Calculated properties

Formula	Case	Theory	Remark	Result
low-density amorphous InGaZnO$_{4}$ (4.75 g/cm³)	O atom (bonded to 1 In, 1 Ga and 1 Zn; to 1 In, 1 Ga and 2 Zn without the defect; 2.70 Å from the defect) at interstitial H (charge +1; as a hydroxyl; nearest metals Ga at 2.4 Å, Zn at 2.6 Å, In at 2.7 Å, Ga at 3.2 Å and Zn at 3.3 Å)	LAK on r2SCAN geometries	such values missed their lab check; a learned potential made the glass; includes a lasting rearrangement of the glass	¹⁷O NMR quadrupolar coupling parameter C_Q 4.48 MHz
a-GaZnO (Ga:Zn = 5:1)	O atom (bonded to 2 Ga and 1 Zn; 2.76 Å from the defect) at an O vacancy holding one H (charge +1; as H on metal; the missing O was bonded to 2 Ga and 1 Zn; nearest metals Ga at 1.7 Å, Zn at 2.0 Å, Ga at 2.5 Å, Ga at 2.8 Å and Ga at 3.2 Å)	LAK on r2SCAN geometries	such values missed their lab check; a learned potential made the glass	¹⁷O NMR quadrupolar coupling parameter C_Q 6.47 MHz
a-GaZnO (Ga:Zn = 2:1)	O atom (bonded to 2 Ga and 1 Zn; 3.17 Å from the defect) at an O vacancy (charge 0; the missing O was bonded to 2 Ga and 1 Zn; nearest metals Ga at 1.4 Å, Zn at 1.7 Å, Ga at 1.8 Å, Zn at 3.3 Å and Ga at 3.5 Å)	r²SCAN	such values missed their lab check; a learned potential made the glass	¹⁷O NMR quadrupolar coupling parameter C_Q 4.64 MHz; asymmetry parameter η of the electric field gradient tensor 0.49
a-In–Ga–Zn–O with cation ratio In:Ga:Zn = 2:1:3	O atom (bonded to 1 In, 1 Ga and 2 Zn; to 1 In, 1 Ga and 1 Zn without the defect; 3.83 Å from the defect) at an O vacancy (charge +2; the missing O was bonded to 2 Ga and 1 Zn; nearest metals Ga at 1.4 Å, Zn at 2.2 Å, Ga at 2.5 Å, Zn at 2.7 Å and Zn at 2.8 Å)	HSE06 on r2SCAN geometries	such values missed their lab check; a learned potential made the glass; includes a lasting rearrangement of the glass; the sign means little, as η is near 1	¹⁷O NMR quadrupolar coupling parameter C_Q 3.29 MHz
amorphous In-Zn oxide (In:Zn = 5:1)	O atom (bonded to 4 In; 3.15 Å from the defect) (the higher in coupling of 2 such) at an O vacancy (charge 0; the missing O was bonded to 3 In and 1 Zn; nearest metals In at 2.1 Å, Zn at 2.1 Å, In at 2.1 Å, In at 2.4 Å and In at 3.8 Å)	LAK on r2SCAN geometries	such values missed their lab check; a learned potential made the glass; it may ionize in a larger cell	¹⁷O NMR quadrupolar coupling parameter C_Q 1.62 MHz
a-InZnO (In:Zn = 2:1)	O atom (bonded to 4 In; 3.91 Å from the defect) at an O vacancy holding two H (charge +2; as one H on metal and a hydroxyl; the missing O was bonded to 2 In and 2 Zn; nearest metals Zn at 2.2 Å, In at 2.2 Å, Zn at 2.3 Å, In at 2.6 Å and In at 2.9 Å)	HSE06 on r2SCAN geometries	such values missed their lab check; a learned potential made the glass; includes a lasting rearrangement of the glass	¹⁷O NMR quadrupolar coupling parameter C_Q 2.63 MHz
amorphous In-Ga oxide (In:Ga = 3:1)	O atom (bonded to 4 In at 2.11 to 2.25 Å), defect-free, quenched sample 7	LAK on r2SCAN geometries	such values missed their lab check; a learned potential made the glass	¹⁷O NMR quadrupolar coupling parameter C_Q 3.40 MHz
a-InGaO (In:Ga = 1:1)	O atom (bonded to 4 In; 3.45 Å from the defect) at interstitial H (charge +1; as a hydroxyl; nearest metals In at 2.5 Å, In at 2.6 Å, In at 2.7 Å, Ga at 2.8 Å and Ga at 2.8 Å)	LAK on r2SCAN geometries	such values missed their lab check; a learned potential made the glass; includes a lasting rearrangement of the glass; the sign means little, as η is near 1	¹⁷O NMR quadrupolar coupling parameter C_Q -2.55 MHz
a-In–Ga–Zn–O with cation ratio In:Ga:Zn = 5:1:6	O atom (bonded to 2 In and 2 Zn; 3.37 Å from the defect) at an O vacancy (charge +2; the missing O was bonded to 1 In and 2 Zn; nearest metals In at 2.2 Å, Zn at 2.7 Å, Zn at 2.8 Å, Zn at 2.8 Å and Zn at 3.0 Å)	LAK on r2SCAN geometries	such values missed their lab check; a learned potential made the glass; includes a lasting rearrangement of the glass	¹⁷O NMR quadrupolar coupling parameter C_Q 1.67 MHz
amorphous In-Ga-Zn oxide (In:Ga:Zn = 3:2:1)	O atom (bonded to 1 In, 1 Ga and 2 Zn; 2.83 Å from the defect) at interstitial H (charge -1; as H on metal; nearest metals Zn at 1.7 Å, Zn at 1.8 Å, Ga at 3.1 Å, Zn at 3.1 Å and Ga at 3.2 Å)	HSE06 on r2SCAN geometries	such values missed their lab check; a learned potential made the glass; usually not the lowest form at this charge	¹⁷O NMR quadrupolar coupling parameter C_Q -4.55 MHz
a-GaZnO (Ga:Zn = 1:2)	O atom (bonded to 2 Ga and 1 Zn; 2.74 Å from the defect) at an O vacancy (charge 0; the missing O was bonded to 3 Ga and 1 Zn; nearest metals Ga at 1.6 Å, Ga at 1.7 Å, Ga at 2.1 Å, Zn at 2.4 Å and Ga at 3.1 Å)	LAK on r2SCAN geometries	such values missed their lab check; a learned potential made the glass	¹⁷O NMR quadrupolar coupling parameter C_Q 4.53 MHz
a-In–Ga–Zn–O with cation ratio In:Ga:Zn = 3:1:2	O atom (bonded to 4 In; 3.90 Å from the defect) at an O vacancy with one H 3.6 Å away (charge -1; as H on metal; the missing O was bonded to 3 In and 1 Ga; the metals nearest to the vacant site are Zn at 1.5 Å, Ga at 1.6 Å, In at 2.5 Å, Zn at 2.8 Å and Zn at 3.5 Å)	HSE06 on r2SCAN geometries	such values missed their lab check; a learned potential made the glass; it may ionize in a larger cell; metals trap two of the electrons, and in HSE06 such forms are almost never as stable as charge +1	¹⁷O NMR quadrupolar coupling parameter C_Q 5.13 MHz
a-In–Ga–Zn–O with cation ratio In:Ga:Zn = 5:1:3	O atom (bonded to 1 In, 1 Ga and 2 Zn; 3.17 Å from the defect) at an O vacancy (charge 0; the missing O was bonded to 2 In and 2 Zn; nearest metals Zn at 1.6 Å, Zn at 1.7 Å, In at 2.0 Å, In at 2.3 Å and Ga at 3.3 Å)	LAK on r2SCAN geometries	such values missed their lab check; a learned potential made the glass; the structure isn't a minimum in HSE06	¹⁷O NMR quadrupolar coupling parameter C_Q -1.96 MHz
amorphous In-Ga-Zn oxide (In:Ga:Zn = 10:1:1)	O atom (bonded to 3 In at 2.14 to 2.21 Å), defect-free, quenched sample 7	LAK on r2SCAN geometries	such values missed their lab check; a learned potential made the glass	¹⁷O NMR quadrupolar coupling parameter C_Q 2.22 MHz
a-GaZnO (Ga:Zn = 1:5)	O atom (bonded to 1 Ga and 2 Zn; 2.56 Å from the defect) at interstitial H (charge +1; as a hydroxyl; nearest metals Zn at 2.6 Å, Zn at 2.6 Å, Zn at 2.7 Å, Zn at 3.1 Å and Ga at 3.4 Å)	HSE06 on r2SCAN geometries	such values missed their lab check; a learned potential made the glass; includes a lasting rearrangement of the glass	¹⁷O NMR quadrupolar coupling parameter C_Q -3.84 MHz
a-In–Ga–Zn–O with cation ratio In:Ga:Zn = 1:3:6	O atom (bonded to 2 In and 2 Zn; 3.31 Å from the defect) at an O vacancy (charge +2; the missing O was bonded to 2 Ga and 1 Zn; nearest metals Ga at 1.8 Å, Zn at 1.9 Å, Ga at 2.7 Å, In at 3.1 Å and Zn at 3.1 Å)	r²SCAN	such values missed their lab check; a learned potential made the glass	¹⁷O NMR quadrupolar coupling parameter C_Q 3.59 MHz; asymmetry parameter η of the electric field gradient tensor 0.20
amorphous In-Ga oxide (In:Ga = 1:2)	O atom (bonded to 1 In and 2 Ga; 3.15 Å from the defect) at interstitial H (charge -1; as H on metal; nearest metals Ga at 1.6 Å, Ga at 1.8 Å, Ga at 2.9 Å, Ga at 3.1 Å and In at 3.2 Å)	r²SCAN	such values missed their lab check; a learned potential made the glass; usually not the lowest form at this charge; includes a lasting rearrangement of the glass	¹⁷O NMR quadrupolar coupling parameter C_Q 6.34 MHz; asymmetry parameter η of the electric field gradient tensor 0.45
a-In–Ga–Zn–O with cation ratio In:Ga:Zn = 1:1:4	O atom (bonded to 2 In and 2 Zn; 2.39 Å from the defect) at an O vacancy with one H 4.2 Å away (charge -1; as H on metal; the missing O was bonded to 1 In and 3 Zn; the metals nearest to the vacant site are Ga at 1.5 Å, In at 1.8 Å, Zn at 2.5 Å, Zn at 2.6 Å and Zn at 3.3 Å)	LAK on r2SCAN geometries	such values missed their lab check; a learned potential made the glass; metals trap two of the electrons, and in HSE06 such forms are almost never as stable as charge +1	¹⁷O NMR quadrupolar coupling parameter C_Q -3.50 MHz
a-In–Ga–Zn–O with cation ratio In:Ga:Zn = 2:1:2	O atom (bonded to 1 In, 1 Ga and 2 Zn; 3.16 Å from the defect) at an O vacancy (charge +2; the missing O was bonded to 2 In and 1 Ga; nearest metals Ga at 2.0 Å, In at 2.2 Å, In at 2.5 Å, Ga at 3.3 Å and Zn at 3.6 Å)	LAK on r2SCAN geometries	such values missed their lab check; a learned potential made the glass; includes a lasting rearrangement of the glass	¹⁷O NMR quadrupolar coupling parameter C_Q 2.17 MHz
a-In–Ga–Zn–O with cation ratio In:Ga:Zn = 1:4:1	O atom (bonded to 1 In, 1 Ga and 1 Zn; 2.78 Å from the defect) at an O vacancy holding one H (charge -1; as H on metal; the missing O was bonded to 1 In and 2 Ga; nearest metals In at 1.8 Å, Ga at 1.8 Å, Ga at 2.4 Å, Ga at 3.2 Å and Ga at 3.3 Å)	LAK on r2SCAN geometries	such values missed their lab check; a learned potential made the glass; metals trap two of the electrons, and in HSE06 such forms are almost never as stable as charge +1	¹⁷O NMR quadrupolar coupling parameter C_Q 5.49 MHz
amorphous In-Ga-Zn oxide (In:Ga:Zn = 4:1:1)	O atom (bonded to 2 Ga and 1 Zn; to 2 Ga and 2 Zn without the defect; 2.63 Å from the defect) at an O vacancy (charge +2; the missing O was bonded to 2 In and 1 Ga; nearest metals In at 2.0 Å, Ga at 2.1 Å, In at 2.7 Å, Zn at 3.1 Å and Ga at 3.1 Å)	r²SCAN	such values missed their lab check; a learned potential made the glass	¹⁷O NMR quadrupolar coupling parameter C_Q -5.04 MHz; asymmetry parameter η of the electric field gradient tensor 0.59
a-In–Ga–Zn–O with cation ratio In:Ga:Zn = 1:2:1	O atom (bonded to 2 Ga and 1 Zn; 2.70 Å from the defect) at an O vacancy holding one H (charge +1; as H on metal; the missing O was bonded to 1 In and 2 Zn; nearest metals Zn at 1.9 Å, In at 1.9 Å, Zn at 1.9 Å, Ga at 3.5 Å and Ga at 3.7 Å)	r²SCAN	such values missed their lab check; a learned potential made the glass; includes a lasting rearrangement of the glass	¹⁷O NMR quadrupolar coupling parameter C_Q 5.63 MHz; asymmetry parameter η of the electric field gradient tensor 0.45
a-InGaO (In:Ga = 2:1)	O atom (bonded to 2 In and 1 Ga at 1.85 to 2.12 Å), undefected host, quenched structure no. 5	LAK on r2SCAN geometries	such values missed their lab check; a learned potential made the glass	¹⁷O NMR quadrupolar coupling parameter C_Q 5.17 MHz
a-In–Ga–Zn–O with cation ratio In:Ga:Zn = 3:1:1	O atom (bonded to 3 In and 1 Zn; 3.00 Å from the defect) at an O vacancy (charge +2; the missing O was bonded to 3 In and 1 Zn; nearest metals In at 2.2 Å, In at 2.4 Å, Zn at 2.7 Å, In at 2.7 Å and Zn at 2.9 Å)	r²SCAN	such values missed their lab check; a learned potential made the glass	¹⁷O NMR quadrupolar coupling parameter C_Q 2.88 MHz; asymmetry parameter η of the electric field gradient tensor 0.25
a-GaZnO (Ga:Zn = 1:1)	O atom (bonded to 2 Ga and 1 Zn; 3.99 Å from the defect) at interstitial H (charge -1; as H on metal; nearest metals Ga at 1.5 Å, Zn at 2.1 Å, Ga at 2.7 Å, Zn at 2.9 Å and Ga at 3.1 Å)	r²SCAN	such values missed their lab check; a learned potential made the glass; usually not the lowest form at this charge	¹⁷O NMR quadrupolar coupling parameter C_Q 5.66 MHz; asymmetry parameter η of the electric field gradient tensor 0.35
amorphous In-Ga oxide (In:Ga = 1:5)	O atom (bonded to 1 In and 2 Ga at 1.85 to 2.48 Å), defect-free, quenched sample 6	r2SCAN with semicore states	such values missed their lab check; a learned potential made the glass	¹⁷O NMR quadrupolar coupling parameter C_Q 4.57 MHz
amorphous In-Ga-Zn oxide (In:Ga:Zn = 2:3:1)	O atom (bonded to 1 In and 3 Ga; 4.00 Å from the defect) at an O vacancy (charge +2; the missing O was bonded to 2 In and 2 Ga; nearest metals Ga at 2.2 Å, In at 2.4 Å, In at 2.5 Å, Ga at 3.0 Å and Ga at 3.3 Å)	HSE06 on r2SCAN geometries	such values missed their lab check; a learned potential made the glass	¹⁷O NMR quadrupolar coupling parameter C_Q 2.89 MHz
Ga$_{2}$O$_{3}$ in the amorphous phase	O atom (bonded to 3 Ga at 1.83 to 2.00 Å), undefected host, quenched structure no. 8	LAK on r2SCAN geometries	such values missed their lab check; a learned potential made the glass	¹⁷O NMR quadrupolar coupling parameter C_Q 4.98 MHz
In$_{2}$O$_{3}$ in the amorphous phase	O atom (bonded to 3 In; 3.34 Å from the defect) at interstitial H (charge -1; as a hydroxyl; nearest metals In at 2.4 Å, In at 2.6 Å, In at 2.6 Å, In at 2.9 Å and In at 2.9 Å)	r²SCAN	such values missed their lab check; a learned potential made the glass; it may ionize in a larger cell; metals trap two of the electrons, and in HSE06 such forms are almost never as stable as charge +1; includes a lasting rearrangement of the glass	¹⁷O NMR quadrupolar coupling parameter C_Q 4.19 MHz; asymmetry parameter η of the electric field gradient tensor 0.52
a-InZnO (In:Zn = 1:3)	O atom (bonded to 4 Zn; 2.97 Å from the defect) at an O vacancy (charge 0; the missing O was bonded to 4 Zn; nearest metals Zn at 1.2 Å, Zn at 1.5 Å, Zn at 2.6 Å, Zn at 3.0 Å and Zn at 3.0 Å)	LAK on r2SCAN geometries	such values missed their lab check; a learned potential made the glass; it may ionize in a larger cell; includes a lasting rearrangement of the glass	¹⁷O NMR quadrupolar coupling parameter C_Q -2.28 MHz
a-In–Ga–Zn–O with cation ratio In:Ga:Zn = 2:1:1	O atom (bonded to 2 In and 2 Zn at 1.89 to 2.33 Å), undefected host, quenched structure no. 8	r2SCAN with semicore states	such values missed their lab check; a learned potential made the glass	¹⁷O NMR quadrupolar coupling parameter C_Q 3.54 MHz